At the HSE06 on r2SCAN+rVV10 geometries level, the polar Pca2₁ phase of HfO2 with 6.25 cat.% Sr and compensating vacancies on 3.12% of O sites (in-plane cell vectors of the polar phase's (001) plane scaled by +2% biaxial strain, own orientation of lowest energy, one special quasi-random Hf30Sr2O62 cell) (remark: not checked against measurements) shows an offset of the highest occupied level from that of the polar Pca2_1 film, aligned at the anions of -0.03 eV and a ΔEC relative to the polar Pca21 film (aligned at the anions) of 0.07 eV.